Compound	System	Theory	Remark	Electric quadrupole coupling constant C_Q of the O-17 nucleus [MHz]	Asymmetry ηQ of the quadrupole coupling tensor
amorphous phase of In-Ga-Zn-O with 1:2:1 cation stoichiometry	O atom (bonded to 1 In and 2 Ga; to 3 Ga without the defect; 3.01 Å from the defect) at an O vacancy holding one H (charge +1; as H on metal; the missing O was bonded to 1 In and 2 Ga; nearest metals Ga at 1.8 Å, Ga at 2.2 Å, In at 3.3 Å, In at 3.4 Å and Ga at 3.5 Å)	DFT-r2SCAN	such values missed their lab check; a learned potential made the glass	3.77	0.56